Computed values

formula & system & functional & remark & Et − Ev (+1/-1), a-ZrO2 [eV] \\
\hline
defect complex of an oxygen vacancy and an added hydrogen atom near the a-ZrO2/a-SiO2 heterointerface & 0.3 Å into the amorphous ZrO2 from interface 1 & HSE06 & one site in one model; includes a wider rearrangement of the stack; its depth differs with its charge; this method missed its lab check & 4.00 \\